Computed values

## Pd6CuGa5 (P2/m)
DFT (r2SCAN) results
real part of the dielectric function at 633 nm: -6.6
ε2 at 633 nm: 6.1

## ScRh6GeP3 (P-6)
DFT (r2SCAN) results
real part of the dielectric function at 633 nm: 8.9
ε2 at 633 nm: 22

## V2CrPd (P4/mmm)
DFT (r2SCAN) results
real part of the dielectric function at 633 nm: 4.9
ε2 at 633 nm: 22

## CaCu2As2 (I4/mmm)
DFT (r2SCAN) results
real part of the dielectric function at 633 nm: -1.6
ε2 at 633 nm: 8.9

## Sr2Pd4SnAs3 (P-4m2)
DFT (r2SCAN) results
real part of the dielectric function at 633 nm: -7.0
ε2 at 633 nm: 8.9

## ZrZn (Pm-3m)
DFT (r2SCAN) results
real part of the dielectric function at 633 nm: 8.7
ε2 at 633 nm: 30

## La2ScZrPt2 (Ibam)
DFT (r2SCAN) results
real part of the dielectric function at 633 nm: -0.99
ε2 at 633 nm: 18

## Ta2NiPd6 (P4_2/mnm)
DFT (r2SCAN) results
real part of the dielectric function at 633 nm: 7.2
ε2 at 633 nm: 27

## Nb4AlC2S (P-6m2)
DFT (r2SCAN) results
real part of the dielectric function at 633 nm: -4.0
ε2 at 633 nm: 16

## La5PtGe2 (Pbam)
DFT (r2SCAN) results
real part of the dielectric function at 633 nm: -1.4
ε2 at 633 nm: 17

## HfNb2Sn (P4/mmm)
DFT (r2SCAN) results
real part of the dielectric function at 633 nm: 2.0
ε2 at 633 nm: 26

## Hf3Nb3Al2 (Pmmm)
DFT (r2SCAN) results
real part of the dielectric function at 633 nm: 1.4
ε2 at 633 nm: 26

## LaAu5In (I-4m2)
DFT (r2SCAN) results
real part of the dielectric function at 633 nm: -5.8
ε2 at 633 nm: 26

## CuAg3Zn4 (P4/mmm)
DFT (r2SCAN) results
real part of the dielectric function at 633 nm: -11
ε2 at 633 nm: 5.5

## V7Ir (I4/mmm)
DFT (r2SCAN) results
real part of the dielectric function at 633 nm: -2.2
ε2 at 633 nm: 31

## Ta4W3Mo4 (C2/m)
DFT (r2SCAN) results
real part of the dielectric function at 633 nm: -3.9
ε2 at 633 nm: 25